Computed values

Sc5TeSe5 in C2/m / r2SCAN / R at λ = 450 nm: 27 % / R at λ = 550 nm: 16 % / R at λ = 633 nm: 11 % / R at λ = 650 nm: 11 %
C20H20F6O4PS12 in P-1 / r2SCAN+rVV10 / R at λ = 450 nm: 13 % / R at λ = 550 nm: 11 % / R at λ = 633 nm: 9 % / R at λ = 650 nm: 8 %
Nb2SiC in P6_3/mmc / r2SCAN / R at λ = 450 nm: 49 % / R at λ = 550 nm: 55 % / R at λ = 633 nm: 62 % / R at λ = 650 nm: 61 %
Mg13Ga16 in I-43m / r2SCAN / R at λ = 450 nm: 83 % / R at λ = 550 nm: 82 % / R at λ = 633 nm: 82 % / R at λ = 650 nm: 82 %
BiScSbO6 in P-31c / r2SCAN / R at λ = 450 nm: 16 % / R at λ = 550 nm: 20 % / R at λ = 633 nm: 16 % / R at λ = 650 nm: 16 %
Sr3PtGa3Ge2 in P-62m / r2SCAN / R at λ = 450 nm: 48 % / R at λ = 550 nm: 56 % / R at λ = 633 nm: 59 % / R at λ = 650 nm: 58 %
SnLa4AsSe2 in P2/m / r2SCAN+rVV10 / R at λ = 450 nm: 33 % / R at λ = 550 nm: 30 % / R at λ = 633 nm: 30 % / R at λ = 650 nm: 30 %
ZnBa2Ge3 in Fmmm / r2SCAN / R at λ = 450 nm: 39 % / R at λ = 550 nm: 43 % / R at λ = 633 nm: 38 % / R at λ = 650 nm: 37 %